Computed values

Fe₂BaRaO₅ in C2 was studied in r2SCAN+rVV10, where its net magnetic moment μ equals 0.00 Bohr magnetons per atom.